Calculated properties

Within LAK ΔSCF on r²SCAN geometries, an O atom (neighbours Zn at 1.85 Å (which has 3 O), Ga at 1.90 Å (4 O), In at 2.12 Å (3 O); 2.68 Å from the defect) at an O vacancy (charge 0; the missing O was bonded to 2 In and 1 Zn; nearest metals In at 2.1 Å, In at 2.2 Å, Zn at 2.5 Å, Zn at 2.8 Å and Zn at 3.6 Å) in InGaZnO₄ in a low-density amorphous state at 4.75 g/cm³ (remark: not checked against measurements; a learned potential made the glass) is found to have an E_B(O 1s) − ⟨E_B(O 1s, defect-free film)⟩ of 0.34 eV.